First-principles data

HSE06 on r2SCAN geometries gives an O atom (bonded to 1 In, 1 Ga and 2 Zn; 2.75 Å from the defect) at an O vacancy holding one H (charge +1; as H on metal; the missing O was bonded to 1 In, 1 Ga and 2 Zn; nearest metals Zn at 1.8 Å, In at 2.2 Å, Zn at 2.3 Å, Zn at 3.0 Å and Ga at 3.1 Å) in amorphous InGaZnO4 (cooled at 3 K/ps) (remark: such values missed their lab check; a learned potential made the glass) a ¹⁷O quadrupolar coupling constant C_Q of -2.10 MHz.